Simulation summary

DFT (PBEsol) gives tetragonal Pb2TiNbO6 (P4/mmm) (+3% shear deformation between [100] and [001]) an average nearest-neighbor distance ⟨dNN⟩ of 2.125 Å, a minimum first-shell coordination distance d_min of Nb of 1.991 Å and a longest Nb bond length in the first coordination shell of 2.004 Å.